DFT-r2SCAN predicts that Tb2ZrSe5 (Pnma) has a volume of 23.5 Å³ per atom.
DFT-r2SCAN gives Sr3CdRhO6 (R-3c) a volume of 14.1 Å³ per atom.
r²SCAN+rVV10 predicts that Cs2SrEuBi2 (P-4m2) has a volume of 48.2 Å³ per atom.
r²SCAN+U+rVV10 gives RbMnSn2I8 (P-1) a volume of 39.7 Å³ per atom.